DFT results

- RbLa2InO5 (Pnma), (100) surface plane: r2SCAN IP 4.8 eV
- Zr2Re7N14 (Cmcm), neutral vacancy on the N sublattice (V_{N}): r2SCAN change in total supercell magnetisation on introducing a vacancy 0.92 μB
- Pb7GdTh8Cl48 (P-3): r2SCAN+rVV10 E_f -2.1 eV per atom
- Cs2NaLi4SbTe2 (R3m), (11-20) surface plane: r2SCAN+rVV10 (remark: a learned potential puts a cut that couldn't be used 0.08 J/m² lower) EA (semi-local DFT) 1.78 eV, IE (semilocal DFT) 3.24 eV